* gaseous CoOF2, name: difluorooxocobalt: G0W0@ωB97X-D3(BJ)//ωB97X-D3(BJ) (remark: not checked against measurements) negative of the energy of occupied level 13 relative to vacuum, counted from the highest, degenerate levels grouped 16.5 eV, negative of the energy of occupied level 14 relative to vacuum, counted from the highest, degenerate levels grouped 16.9 eV, negative of the energy of occupied level 15 relative to vacuum, counted from the highest, degenerate levels grouped 17.2 eV, negative of the energy of occupied level 16 relative to vacuum, counted from the highest, degenerate levels grouped 17.3 eV, negative of the energy of occupied level 17 relative to vacuum, counted from the highest, degenerate levels grouped 17.9 eV, negative of the energy of occupied level 18 relative to vacuum, counted from the highest, degenerate levels grouped 18.4 eV
* gaseous Cr(CO)5(PH3), name: pentacarbonyl(phosphine)chromium: G0W0@ωB97X-D3(BJ)//ωB97X-D3(BJ) (remark: not checked against measurements) negative of the energy of occupied level 13 relative to vacuum, counted from the highest, degenerate levels grouped 22.0 eV, negative of the energy of occupied level 14 relative to vacuum, counted from the highest, degenerate levels grouped 34.4 eV
* gaseous Mo(CO)5(SMe2), name: pentacarbonyl(dimethyl sulfide)molybdenum: G0W0@ωB97X-D3(BJ)//ωB97X-D3(BJ) (remark: not checked against measurements) negative of the energy of occupied level 13 relative to vacuum, counted from the highest, degenerate levels grouped 15.7 eV, negative of the energy of occupied level 14 relative to vacuum, counted from the highest, degenerate levels grouped 15.8 eV, negative of the energy of occupied level 15 relative to vacuum, counted from the highest, degenerate levels grouped 16.1 eV, negative of the energy of occupied level 16 relative to vacuum, counted from the highest, degenerate levels grouped 16.3 eV, negative of the energy of occupied level 17 relative to vacuum, counted from the highest, degenerate levels grouped 17.9 eV, negative of the energy of occupied level 18 relative to vacuum, counted from the highest, degenerate levels grouped 18.5 eV
* gaseous CoI2, name: cobalt diiodide: G0W0@ωB97X-D3(BJ)//ωB97X-D3(BJ) (remark: not checked against measurements) negative of the energy of occupied level 13 relative to vacuum, counted from the highest, degenerate levels grouped 21.1 eV, negative of the energy of occupied level 14 relative to vacuum, counted from the highest, degenerate levels grouped 21.2 eV, negative of the energy of occupied level 15 relative to vacuum, counted from the highest, degenerate levels grouped 21.4 eV
* gaseous Mo(CO)4(OH2), name: aquatetracarbonylmolybdenum: G0W0@ωB97X-D3(BJ)//ωB97X-D3(BJ) (remark: not checked against measurements) negative of the energy of occupied level 13 relative to vacuum, counted from the highest, degenerate levels grouped 18.6 eV, negative of the energy of occupied level 14 relative to vacuum, counted from the highest, degenerate levels grouped 21.1 eV, negative of the energy of occupied level 15 relative to vacuum, counted from the highest, degenerate levels grouped 33.2 eV, negative of the energy of occupied level 16 relative to vacuum, counted from the highest, degenerate levels grouped 34.3 eV
* gaseous W(CO)4(py), name: tetracarbonyl(pyridine)tungsten: G0W0@ωB97X-D3(BJ)//ωB97X-D3(BJ) (remark: not checked against measurements) negative of the energy of occupied level 13 relative to vacuum, counted from the highest, degenerate levels grouped 15.1 eV, negative of the energy of occupied level 14 relative to vacuum, counted from the highest, degenerate levels grouped 15.3 eV, negative of the energy of occupied level 15 relative to vacuum, counted from the highest, degenerate levels grouped 15.8 eV, negative of the energy of occupied level 16 relative to vacuum, counted from the highest, degenerate levels grouped 16.2 eV, negative of the energy of occupied level 17 relative to vacuum, counted from the highest, degenerate levels grouped 17.3 eV, negative of the energy of occupied level 18 relative to vacuum, counted from the highest, degenerate levels grouped 17.4 eV
* gaseous Co(CO)2(NO)(thf), name: dicarbonyl(nitrosyl)(tetrahydrofuran)cobalt: G0W0@ωB97X-D3(BJ)//ωB97X-D3(BJ) (remark: not checked against measurements; spin-contaminated) negative of the energy of occupied level 13 relative to vacuum, counted from the highest, degenerate levels grouped 13.5 eV, negative of the energy of occupied level 14 relative to vacuum, counted from the highest, degenerate levels grouped 13.9 eV, negative of the energy of occupied level 15 relative to vacuum, counted from the highest, degenerate levels grouped 14.5 eV, negative of the energy of occupied level 16 relative to vacuum, counted from the highest, degenerate levels grouped 14.8 eV, negative of the energy of occupied level 17 relative to vacuum, counted from the highest, degenerate levels grouped 14.8 eV, negative of the energy of occupied level 18 relative to vacuum, counted from the highest, degenerate levels grouped 15.2 eV
* gaseous Y(MeCp)3, name: tris(methylcyclopentadienyl)yttrium: G0W0@ωB97X-D3(BJ)//ωB97X-D3(BJ) (remark: not checked against measurements) negative of the energy of occupied level 13 relative to vacuum, counted from the highest, degenerate levels grouped 17.8 eV, negative of the energy of occupied level 14 relative to vacuum, counted from the highest, degenerate levels grouped 21.0 eV, negative of the energy of occupied level 15 relative to vacuum, counted from the highest, degenerate levels grouped 21.9 eV, negative of the energy of occupied level 16 relative to vacuum, counted from the highest, degenerate levels grouped 23.6 eV, negative of the energy of occupied level 17 relative to vacuum, counted from the highest, degenerate levels grouped 26.3 eV, negative of the energy of occupied level 18 relative to vacuum, counted from the highest, degenerate levels grouped 31.3 eV